Computed values

Crystal  Case  Method  Remark  Quadrupole coupling C_Q of ⁷¹Ga [MHz]
a-InGaZnO4 at a low density of 5.24 g/cm³  Ga atom (bonded to 4 O; 3.82 Å from the defect) at interstitial H (charge +1; as a hydroxyl; nearest metals Ga at 2.4 Å, In at 2.6 Å, Zn at 3.2 Å, Zn at 3.4 Å and Ga at 3.8 Å)  LAK on r²SCAN geometries  such values missed their lab check; a learned potential made the glass; the structure isn't a minimum in HSE06  14.1